MoWSe<sub>2</sub>Te<sub>2</sub> [P-6m2] (uniaxial [1-100] strain of +2.25%) was studied in PBE+rVV10L, where its calculated lowest direct bandgap equals 0.598 eV.

Mo<sub>4</sub>HfZrN<sub>6</sub> [P-3m1] was studied in DFT (PBEsol), where its average volume per atom equals 10.4 Å³/atom.

Within DFT (PBE), CuNiZr [P-62m] (uniaxial [1-100] strain of -1.5%) is found to have a mean transverse normal strain of 0.624 %.

Within PET-OMat-S (machine-learned potential), NiCoRuSi<sub>6</sub> [I4mm] (external pressure of 1.5 GPa) is found to have an average volume per atom of 13.6 Å³/atom.

Within PBE+U, PdMnP<sub>2</sub>O<sub>7</sub> [C2/c] is found to have a magnetic moment of 0.46 μB/atom.

Within DFT-LDA, TaBiS<sub>4</sub> [P-6m2] (remark: doubtful: it includes the strain energy of another functional's geometry) is found to have a formation enthalpy of -0.51 eV per atom.

Within rev-vdW-DF2, Ti<sub>3</sub>Lu<sub>4</sub>O<sub>12</sub> [R-3] (external pressure of 4 GPa) is found to have a calculated lowest direct bandgap of 2.671 eV.

YScTaNbO8 [P2] was studied in MACE-MPA-0 (machine-learned potential), where its formation enthalpy equals -3.30 eV per atom.

Within DFT (PBE), YCoO3 [P4mm] (at 6 GPa) (remark: doubtful) is found to have a density of states within about 0.2 eV of the Fermi energy of 0.306 states/eV per atom.

A two-dimensional structure of tungsten diselenide was studied in LAK (remark: without LO-TO splitting), where its maximum zone-center phonon frequency (no LO-TO splitting) equals 306 1/cm.

Within TPSS, dhcp gold (uniaxial [0001] strain of +1.5%) is found to have a mean carrier speed at the Fermi energy of 13.19 10⁵ m/s.

A sheet of CdZnCl4 (+2.4% biaxial strain in its plane) was studied in DFT (PBE) (remark: doubtful), where its harmonic mean of the directional hole effective masses equals 1.671 m_0.